First-principles data

According to DFT-PBEsol, AlCu [P4/mmm] has a lattice parameter along the a axis of 2.835 angstrom, a c-axis lattice parameter of 3.236 angstrom, a volumetric mass density of 5.778 g/cm3, an average nearest-neighbor distance of 2.576 angstrom and a separation of the closest pair of atoms of 2.576 angstrom. In the lab, AlCu (body-centered orthorhombic) shows a density of 5.13 g/cm³.